{"compound": "interstitial-type Si defect near the boundary of a SiO2 layer on Si3N4", "system": "d = 6.6 Å from interface 2 into the a-Si3N4, bonded to 4 N (charge +4), bonded to 1 H, 2 N and 1 Si (charge -2)", "method": "r²SCAN", "remark": "one site in one model; one charge is only metastable; the glass itself may hold the carrier; its rebonding leaves an atom further out short of a bond; the defect moves or rebonds away from this site; not converged with the cell's size; the same calculation in HSE06 missed its lab check", "(+3/+2) charge transition level above the a-Si3N4 VBM [eV]": -0.07}
{"compound": "hydrogen interstitial near the heterointerface of an amorphous Al2O3 film on amorphous Si3N4", "system": "d = 1.1 Å from interface 2 into a-Si3N4, bonding: 1 O (q = +1), 1 Al + 1 Si (q = -1)", "method": "HSE", "remark": "one site in one model; a metastable level; this method missed its lab check", "(0/-1) charge transition level above the a-Si3N4 VBM [eV]": 1.06, "E_CBM(a-Si3N4) − ε(0/-1) [eV]": 3.38, "(0/-1) charge transition level above the a-Al2O3 VBM [eV]": 3.20, "E_CBM(a-Al2O3) − ε(0/-1) [eV]": 2.23}